First-principles data

Ti$_3$NiIr$_2$In$_2$Al (Amm2, orthorhombic)
functional: DFT (r2SCAN)
magnitude of the Ir quadrupole coupling constant: 476 MHz
highest Ir NQR frequency: 251 MHz

monoclinic ZrO2 (P21/c), N on O's site next to Sr on Zr's site
functional: hybrid DFT (HSE06)
remark: shallow levels aren't counted
most negative stable charge state: -3 e

Y$_3$IrPt$_2$Sn$_3$ (P$\bar{6}$2m, hexagonal), 193Ir Mössbauer spectrum
functional: DFT (r2SCAN)
Ir Mössbauer ΔE$_Q$: 0.54 mm/s
Ir-site V$_{zz}$: 3.49 ×10²¹ V/m²
Ir-site field-gradient asymmetry parameter: 0.00

Au (001) on an YAlO$_3$ (010) (orthorhombic perovskite type) substrate
functional: r2SCAN+rVV10 with HSE06 band edges
n-type barrier height: 4.04 eV

KH$_2$F$_4$ (P$\bar{1}$, triclinic)
functional: r2SCAN+rVV10
magnetic moment: 0.00 μB/atom

Ti3O3N2 (Cmcm), O on N's site, in equilibrium with the phases into which the crystal would decompose
functional: r2SCAN with HSE06 band edges
remark: further charges may be stable
charge-state +1 formation energy (E$_F$ at the VB maximum): -2.17 eV
charge-state 0 formation energy (E$_F$ at the VB maximum): 0.55 eV

KCoAu3(CN)6 (P312)
functional: DFT (r2SCAN)
C-site V$_{zz}$: -5.87 ×10²¹ V/m²

Ag$_5$Au$_2$Ga$_2$ (C2/m, monoclinic), 197Au Mössbauer spectrum
functional: DFT (r2SCAN)
Au Mössbauer ΔE$_Q$: 0.75 mm/s
Au-site V$_{zz}$: 6.36 ×10²¹ V/m²
Au-site field-gradient asymmetry parameter: 0.85

Sr$_5$AuIn$_4$ (P4/mmm, tetragonal), 197Au Mössbauer spectrum
functional: DFT (r2SCAN)
Au Mössbauer ΔE$_Q$: -0.51 mm/s
Au-site V$_{zz}$: -4.80 ×10²¹ V/m²
Au-site field-gradient asymmetry parameter: 0.00

In6IrCl10 (P-1)
functional: r2SCAN+rVV10
Ir-site V$_{zz}$: 29.2 ×10²¹ V/m²
Ir-site field-gradient asymmetry parameter: 0.11
magnitude of the Ir quadrupole coupling constant: 577 MHz
highest Ir NQR frequency: 289 MHz

Cs$_2$EuBr$_4$ (I4/mmm, tetragonal)
functional: r2SCAN+U
Θ$_{CW}$: -6.5 K

BaSr$_2$Pt$_7$B$_2$ (R$\bar{3}$m, rhombohedral)
functional: DFT (r2SCAN)
magnitude of the B quadrupole coupling constant: 0.056 MHz
highest B NQR frequency: 0.028 MHz

CeMgPd (P$\bar{6}$2m, hexagonal)
functional: DFT (r2SCAN)
ε″ (interband, 3 eV): 8.7
ε″ (interband, 5 eV): 6.0

Mo$_2$CoRu (I4/mmm, tetragonal)
functional: r2SCAN + spin-orbit coupling
anisotropy constant K: 0.11 MJ/m³
magnetocrystalline anisotropy (MCA): 0.039 meV per magnetic atom

Mg$_2$IrZn$_3$ (R$\bar{3}$m, rhombohedral), 193Ir Mössbauer spectrum
functional: DFT (r2SCAN)
Ir Mössbauer ΔE$_Q$: -1.13 mm/s
Ir-site V$_{zz}$: -7.31 ×10²¹ V/m²
Ir-site field-gradient asymmetry parameter: 0.00

Ag$_2$VO$_2$(AsO$_4$) (P$\bar{1}$, triclinic), arsenic self-interstitial (As$_\text{i}$), in the growth environment that most promotes this defect
functional: r2SCAN with HSE06 band edges
remark: further charges may be stable
charge-state +2 formation energy (E$_F$ at the VB maximum): -1.14 eV

Sr$_2$VO$_4$ (C2/m, monoclinic)
functional: r2SCAN+U
V–O nearest-neighbor distance: 1.87 Å
Sr–O nearest-neighbor distance: 2.45 Å

kieserite-type ZnSeO$_4$·H$_2$O, calculated at 300 K
functional: DFT (r2SCAN)
lattice thermal conductivity: 2.8 W/mK
isotopically pure lattice thermal conductivity: 2.8 W/mK
κ$_L$ at 100 nm grain size: 2.3 W/mK
lattice component of thermal diffusivity: 1.2 mm²/s
anharmonic phonon line width in % of frequency (heat-capacity-weighted average): 3.3

Fm-3m PbSe(110) on Fd-3m La2Zr2O7(110)
functional: r2SCAN+rVV10 with HSE06 band edges
remark: this method missed its lab check
E$_c$(PbSe) - E$_c$(La$_2$Zr$_2$O$_7$): -2.78 eV

a-Sn$_5$Ge$_{26}$As$_{19}$Te$_{50}$
functional: r2SCAN with HSE06's shift
remark: a learned potential made the glass; this method failed a lab check: Tauc gap, between like materials
calculated Tauc gap energy E$_T$: 0.547 eV

BiMgIO$_6$ (P312, trigonal)
functional: DFT (r2SCAN)
rms displacement of Bi along c at 298 K: 0.076 Å
√⟨u_⊥c²⟩ of Bi at 298 K: 0.078 Å
rms displacement of Mg along c at 298 K: 0.090 Å
√⟨u_⊥c²⟩ of Mg at 298 K: 0.070 Å
rms displacement of I along c at 298 K: 0.065 Å
√⟨u_⊥c²⟩ of I at 298 K: 0.057 Å

HgZn3Se4 (Pmn21)
functional: r2SCAN+rVV10
Hg-site V$_{zz}$: -2.43 ×10²¹ V/m²
Hg-site field-gradient asymmetry parameter: 0.12
magnitude of the Hg quadrupole coupling constant: 22.7 MHz
highest Hg NQR frequency: 11.4 MHz

LuAuSi (P-6m2)
functional: DFT (r2SCAN)
Au-site V$_{zz}$: 14.2 ×10²¹ V/m²
Au-site field-gradient asymmetry parameter: 0.00
magnitude of the Au quadrupole coupling constant: 188 MHz
highest Au NQR frequency: 94.0 MHz

MnScInSe$_3$ (P2$_1$/m, monoclinic)
functional: r2SCAN + spin-orbit coupling
local orbital moment on Mn with [1 0 −0.15] as the spin quantisation axis: 0.021 Bohr magnetons
m$_{orb}$(Mn) for M ∥ b: 0.020 Bohr magnetons